With HSEsol, we obtain for MoWGe2Si2 (Amm2) (remark: doubtful: it includes the strain energy of another functional's geometry) an energy of mixing ΔE_mix (reference states: WGeSi and MoGeSi, both in space group Fmm2) of -1.995 meV atom⁻¹.
With hybrid DFT (HSE06), we obtain for Mo5WGe6Si6 (Amm2) (remark: doubtful: it includes the strain energy of another functional's geometry) an energy of mixing ΔE_mix (reference states: WGeSi and MoGeSi, both in space group Fmm2) of -0.953 meV atom⁻¹.